Calculated properties

Calculations on the $\mathrm{Ta_{Zr}}$ defect in Zr-Pd-Al compound Zr$_{2}$PdAl (P4/mmm) (sublattice concentration 1/16) with HSE yield a N(E) within ~0.4 eV of E$_{F}$ of 0.573 states/eV per atom.
Calculations on the $\mathrm{Mg_{Au}}$ defect in fcc Au (sublattice concentration 1/27) with MGGAC yield a N(E) within ~0.4 eV of E$_{F}$ of 0.299 states/eV per atom.
With GGA-PBEsol, we obtain for the La-Ir-Pt compound La$_{3}$IrPt$_{2}$ (C2/m) a N(E) within ~0.4 eV of E$_{F}$ of 0.589 states/eV per atom.
With GGA-PBEsol, we obtain for V substituting for Nb in Nb2MoNi (P4/mmm) (1 in 16) a N(E) within ~0.4 eV of E$_{F}$ of 0.870 states/eV per atom.
With r²SCAN, we obtain for the $\mathrm{C_{N}}$ defect (next to 3 Cr and 3 Nb) in chromium niobium molybdenum nitride (Cr$_{2}$NbMoN$_{4}$) (P3m1) (sublattice concentration 1/16) a N(E) within ~0.4 eV of E$_{F}$ of 0.495 states/eV per atom.
Calculations on the $\mathrm{I_{Se}}$ defect (site 2 of 2) in Y$_{8}$GaSe$_{4}$S$_{3}$ (R-3m) (25% I-doped) with r²SCAN yield a N(E) within ~0.4 eV of E$_{F}$ of 0.330 states/eV per atom.
With HSE, we obtain for the $\mathrm{O_{N}}$ defect in molybdenum nitride (Mo$_{3}$N$_{2}$) (R-3m) (sublattice concentration 1/14) a N(E) within ~0.4 eV of E$_{F}$ of 0.406 states/eV per atom.
With GGA-PBEsol, we obtain for Ga6N2PAs3 (P1) a N(E) within ~0.4 eV of E$_{F}$ of 0.079 states/eV per atom.
Calculations on a neutral Si vacancy (9-fold site) in MgScPt4Si2 (Amm2) (24-atom cell) with r2SCAN+D3(BJ)-ATM yield a N(E) within ~0.4 eV of E$_{F}$ of 0.329 states/eV per atom.
Calculations on In3GaNAs3 (P1) with GGA-PBEsol yield a N(E) within ~0.4 eV of E$_{F}$ of 0.115 states/eV per atom.
With r²SCAN, we obtain for the Y-Ni-Ga compound YNiGa$_{2}$ (Cmcm) a N(E) within ~0.4 eV of E$_{F}$ of 0.389 states/eV per atom, a Hill-averaged shear modulus G$_{H}$ of 55.29 GPa, an aggregate Young's modulus Y (VRH) of 140.1 GPa, a Poisson's ratio (Voigt–Reuss–Hill average) of 0.266, an aggregate compressional wave velocity V$_{P}$ of 4.998 km s⁻¹ and a polycrystalline shear wave velocity of 2.820 km s⁻¹.
Calculations on Sr3PtAl3Sn2 (P-62m) with LDA yield a N(E) within ~0.4 eV of E$_{F}$ of 0.464 states/eV per atom.
With HSE, we obtain for the $\mathrm{In_{Sn}}$ defect (6-fold site) in Ca-Sn compound CaSn$_{2}$ (R-3m) (25% In-doped) a N(E) within ~0.4 eV of E$_{F}$ of 0.307 states/eV per atom.
Calculations on Ag substituting for Rh in VRh2Ga (I4/mmm) (1 in 16) with GGA-PBEsol yield a N(E) within ~0.4 eV of E$_{F}$ of 0.847 states/eV per atom, a spin polarisation of the electronic states near the Fermi level of 24.26 % and a largest atomic spin magnetic moment of 0.359 Bohr magnetons.
Calculations on Ga substituting for Cu in Sr2CuO3 (Immm) (1 in 5) with r2SCAN+D3(BJ) (remark: doubtful: the average over energy may be far from the value at the Fermi level itself, and can even change the other way) yield a N(E) within ~0.4 eV of E$_{F}$ of 0.139 states/eV per atom.
With r2SCAN+SOC, we obtain for the $\mathrm{In_{Mo}}$ defect in beta-MoB$_{2}$ (12.5% In-doped) a N(E) within ~0.4 eV of E$_{F}$ of 0.224 states/eV per atom.
With v2-sregTM, we obtain for Sr$_{2}$Cu$_{3}$S$_{2}$O$_{3}$ (Imm2) a N(E) within ~0.4 eV of E$_{F}$ of 0.476 states/eV per atom.
With GGA-PBEsol, we obtain for the $\mathrm{Fe_{W}}$ defect (next to 2 Ge and 8 Si) in WMoGeSi$_{3}$ (P4/mmm) (sublattice concentration 1/8) a N(E) within ~0.4 eV of E$_{F}$ of 0.180 states/eV per atom, a spin polarisation of the electronic states near the Fermi level of 5.08 %, a total spin magnetic moment of the cell of 1.373 Bohr magnetons and a largest atomic spin magnetic moment of 1.327 Bohr magnetons.
Calculations on the $\mathrm{Pt_{Y}}$ defect in CrB-type YSi (6.25% Pt-doped) with HISS yield a N(E) within ~0.4 eV of E$_{F}$ of 0.400 states/eV per atom.
With HISS, we obtain for Ni substituting for Co in Mg2FeCo3 (R-3m) (1 in 12) (remark: doubtful: the result may owe much to the strain of another method's geometry) a N(E) within ~0.4 eV of E$_{F}$ of 0.233 states/eV per atom, a spin polarisation of the electronic states near the Fermi level of 5.50 %, a total spin magnetic moment of the cell of 30.17 Bohr magnetons and a largest atomic spin magnetic moment of 3.262 Bohr magnetons.
With HSE, we obtain for FeSi-type PdAl (remark: doubtful) a N(E) within ~0.4 eV of E$_{F}$ of 0.184 states/eV per atom.
With rev-vdW-DF2, we obtain for the neutral $\mathrm{V_{Y}}$ defect in yttrium scandium boride (YScB$_{4}$) (P6/mmm) (24-atom supercell) a N(E) within ~0.4 eV of E$_{F}$ of 0.287 states/eV per atom.
Calculations on the Hf-Fe-Au compound Hf$_{5}$Fe$_{2}$Au (I4/mcm) with HSEsol yield a N(E) within ~0.4 eV of E$_{F}$ of 0.633 states/eV per atom.
With rev-vdW-DF2, we obtain for a neutral Hf vacancy (site 2 of 4) in Hf4SSe3Te4 (Pm) (24-atom cell) (remark: doubtful: the cell, or its vacuum, may be too small for this result) a N(E) within ~0.4 eV of E$_{F}$ of 0.353 states/eV per atom.
With GGA-PBEsol, we obtain for Ba2Zn6In (P-3m1) a N(E) within ~0.4 eV of E$_{F}$ of 0.513 states/eV per atom, a Hill-averaged shear modulus G$_{H}$ of 15.64 GPa, an aggregate Young's modulus Y (VRH) of 42.12 GPa, an elastic stiffness c11 of 57.89 GPa, an elastic stiffness c12 of 40.12 GPa and an elastic stiffness c13 of 33.51 GPa.
With LDA, we obtain for the $\mathrm{Si_{Se}}$ defect (site 2 of 4) in 4Hc-TaSe$_{2}$ (P6$_{3}$mc) (3.12% Si-doped) (remark: doubtful: the cells may differ in a second way, such as a distortion that only some of them made, so their differences needn't come from the stated change) a N(E) within ~0.4 eV of E$_{F}$ of 0.615 states/eV per atom.
Calculations on the Mg-Mo-Ir compound MgMoIr$_{2}$ (P4/mmm) with HSE yield a N(E) within ~0.4 eV of E$_{F}$ of 0.416 states/eV per atom.
Calculations on the $\mathrm{Nb_{Ti}}$ defect (site 2 of 3) in Ti-Ru-Zn compound Ti$_{5}$Ru$_{6}$Zn (C2/m) (sublattice concentration 1/10) with HSE yield a N(E) within ~0.4 eV of E$_{F}$ of 0.313 states/eV per atom.
Calculations on a neutral N interstitial in Cu4Te2S (P21/m) (28-atom cell) with HSE yield a N(E) within ~0.4 eV of E$_{F}$ of 0.362 states/eV per atom.
With HSE, we obtain for the $\mathrm{Al_{Si}}$ defect (next to 1 C) in Ge$_{3}$SiC (Cm) (25% Al-doped) a N(E) within ~0.4 eV of E$_{F}$ of 0.069 states/eV per atom.
With GGA-PBEsol, we obtain for the Sr-Cd-Zn-Ag compound SrCd$_{6}$Zn$_{2}$Ag$_{2}$ (Amm2) a N(E) within ~0.4 eV of E$_{F}$ of 0.383 states/eV per atom, a Hill-averaged shear modulus G$_{H}$ of 17.88 GPa, an aggregate Young's modulus Y (VRH) of 49.04 GPa, a highest Γ-point phonon frequency of the simulation cell of 162.2 cm^-1, a Poisson's ratio (Voigt–Reuss–Hill average) of 0.371 and an aggregate compressional wave velocity V$_{P}$ of 3.311 km s⁻¹.
With vdW-DF3-opt1, we obtain for AlInB$_{4}$N$_{2}$Sb$_{4}$ (Cm) (remark: doubtful: the average over energy may be far from the value at the Fermi level itself, and can even change the other way) a N(E) within ~0.4 eV of E$_{F}$ of 0.110 states/eV per atom.